Calculated properties

According to r²SCAN, Ge4LaPd2Sr (Amm2) has a Sr 4d PDOS at E_F (states/eV/Sr atom) of 0.28, a La 5d PDOS at E_F (states/eV/La atom) of 0.52, a La 4f PDOS at E_F (states/eV/La atom) of 0.085, a Pd 4d PDOS at E_F (states/eV/Pd atom) of 0.24, a Ge 4s PDOS at E_F (states/eV/Ge atom) of 0.054 and a Ge 4p PDOS at E_F (states/eV/Ge atom) of 0.33.

According to r²SCAN, NiPd2Ti (P4/mmm) has a Ti 3d PDOS at E_F (states/eV/Ti atom) of 0.66, a Ni 3d PDOS at E_F (states/eV/Ni atom) of 0.11 and a Pd 4d PDOS at E_F (states/eV/Pd atom) of 0.050.

At the r²SCAN level, Ba3Bi2LaO9 (P-3m1) shows a Ba 5d PDOS at E_F (states/eV/Ba atom) of 0.001, a La 5d PDOS at E_F (states/eV/La atom) of 0.081, a La 4f PDOS at E_F (states/eV/La atom) of 0.026, a Bi 6s PDOS at E_F (states/eV/Bi atom) of 0.26, a Bi 6p PDOS at E_F (states/eV/Bi atom) of 0.052 and an O 2p PDOS at E_F (states/eV/O atom) of 0.12.

According to r²SCAN, MgZn2-type Ru2Sm has a Sm 5d PDOS at E_F (states/eV/Sm atom) of 0.35 and a Ru 4d PDOS at E_F (states/eV/Ru atom) of 1.17.

At the r²SCAN level, CuYZr2 (P4mm) shows an Y 4d PDOS at E_F (states/eV/Y atom) of 1.32, a Zr 4d PDOS at E_F (states/eV/Zr atom) of 0.90 and a Cu 3d PDOS at E_F (states/eV/Cu atom) of 0.091.

At the r²SCAN level, Al3FePt12 (P4/mmm) shows a Fe 3d PDOS at E_F (states/eV/Fe atom) of 0.35, a Pt 5d PDOS at E_F (states/eV/Pt atom) of 0.78 and an Al 3p PDOS at E_F (states/eV/Al atom) of 0.11.

According to r²SCAN, Au2Mg3 (I4/mmm) has an Au 5d PDOS at E_F (states/eV/Au atom) of 0.042.

According to r²SCAN, C3Nb4Zn (P63/mmc) has a Nb 4d PDOS at E_F (states/eV/Nb atom) of 0.25, a Zn 3d PDOS at E_F (states/eV/Zn atom) of 0.012 and a C 2p PDOS at E_F (states/eV/C atom) of 0.029.